First-principles data

## elementary step CH2CHCH* + O* → CH2CCH* + OH* on Rh(100)
r²SCAN+rVV10//rev-vdW-DF2 results
remark: not checked against measurements
reaction energy for separately adsorbed reactants and products: -0.35 eV

## *HCOOH → *COOH + *H on CO*-precovered Ir(111), 3.9 CO* nm⁻², A = 1.03 nm²
r²SCAN+rVV10//rev-vdW-DF2 results
remark: not checked against measurements
reaction energy for separately adsorbed reactants and products: -0.64 eV

## reaction Mo(CH2CHCH2)Cp(CO)2* → Mo(CH2CHCH2)(CO)2* + (Cp)* on Mo(111)
RPBE//rev-vdW-DF2 results
remark: this method puts whole depositions too far uphill
reaction energy for separately adsorbed reactants and products: -1.16 eV